Task: estimate the r2SCAN result for oxygen interstitial defect in amorphous In-Ga-Zn oxide of metal composition In:Ga:Zn = 3:2:1 (at a site where it rests at charge 0 as a peroxide ion, with O bonded to Ga at 1.94 Å, Ga at 2.00 Å, and O bonded to Zn at 1.97 Å, Zn at 2.35 Å) (remark: a learned potential made the glass; not checked against measurements, and a related check on crystals missed; one site in one model).
Answer: (0/-2) thermodynamic transition level above the valence band edge 0.68 eV